First-principles data

Compound & Space group & Method & Result \\
\hline
SnSrS₂ & Pm & r2SCAN & hole effective mass in the heaviest direction 0.15 m_0; energy separation between the highest and second-highest valence bands at the VBM k-point 2.89 eV; closest approach in energy of the next band to the lowest conduction band in the vicinity of the CBM 0.57 eV; closest approach in energy of the top valence band to the next lower band around the VBM 2.77 eV; larger of mean m_e* and mean m_h* at the r²SCAN level 0.16 m_0 \\
RhPtSeBr₅ & P1̄ & r2SCAN+rVV10 & hole effective mass in the heaviest direction 8.08 m_0; energy separation between the highest and second-highest valence bands at the VBM k-point 0.31 eV; closest approach in energy of the next band to the lowest conduction band in the vicinity of the CBM 0.03 eV; closest approach in energy of the top valence band to the next lower band around the VBM 0.11 eV; minimum in-plane m_e* 0.56 m_0; intralayer anisotropy factor of m_e* (largest/smallest) 4.1 \\
Rb2AgBiBr6 & Fm-3m & r2SCAN+rVV10 & hole effective mass in the heaviest direction 0.39 m_0; energy separation between the highest and second-highest valence bands at the VBM k-point 0.71 eV; closest approach in energy of the next band to the lowest conduction band in the vicinity of the CBM 2.10 eV; closest approach in energy of the top valence band to the next lower band around the VBM 0.61 eV; maximum electron or hole effective mass over all directions 0.39 m_0; larger of the electron and hole density-of-states effective masses 1.04 m_0 \\
BaSrGeO4 & Pnma & r2SCAN & hole effective mass in the heaviest direction 10.91 m_0; energy separation between the highest and second-highest valence bands at the VBM k-point 0.08 eV; closest approach in energy of the next band to the lowest conduction band in the vicinity of the CBM 0.88 eV; closest approach in energy of the top valence band to the next lower band around the VBM 0.00 eV; energy separation between the CBM and the opposite-spin conduction band edge 0.00 eV; magnitude of the exchange splitting of the valence band edge 0.00 eV \\
HgPSeS₂ & P1̄ & r2SCAN & hole effective mass in the heaviest direction 5.76 m_0; energy separation between the highest and second-highest valence bands at the VBM k-point 0.42 eV; closest approach in energy of the next band to the lowest conduction band in the vicinity of the CBM 0.44 eV; closest approach in energy of the top valence band to the next lower band around the VBM 0.34 eV; m_h* (lightest in-plane direction, r2SCAN) 0.34 m_0; r2SCAN in-plane hole effective mass anisotropy ratio (max/min) 7.5 \\
GeBr2 & Pbcn & r2SCAN & hole effective mass in the heaviest direction 0.92 m_0; hole density-of-states effective mass 0.55 m_0; energy separation between the highest and second-highest valence bands at the VBM k-point 0.66 eV; closest approach in energy of the top valence band to the next lower band around the VBM 0.56 eV \\
hexagonal MoTe₂ & - & r2SCAN & hole effective mass in the heaviest direction 1.83 m_0; energy separation between the highest and second-highest valence bands at the VBM k-point 0.45 eV; closest approach in energy of the next band to the lowest conduction band in the vicinity of the CBM 0.46 eV; closest approach in energy of the top valence band to the next lower band around the VBM 0.02 eV; larger of mean m_e* and mean m_h* at the r²SCAN level 1.24 m_0; e–h directional contrast at the r²SCAN level 1.8 \\
cubic SnCsBr₃ & - & r2SCAN+rVV10 & hole effective mass in the heaviest direction 0.05 m_0; closest approach in energy of the next band to the lowest conduction band in the vicinity of the CBM 0.00 eV; energy separation between the CBM and the opposite-spin conduction band edge 0.00 eV; magnitude of the exchange splitting of the valence band edge 0.00 eV; max(⟨m_e*⟩, ⟨m_h*⟩) 0.27 m_0 \\